## RbMgSb (P4/nmm), (100) slab, 7.3 Å film
hybrid DFT (HSE06) results
electron affinity: 2.63 eV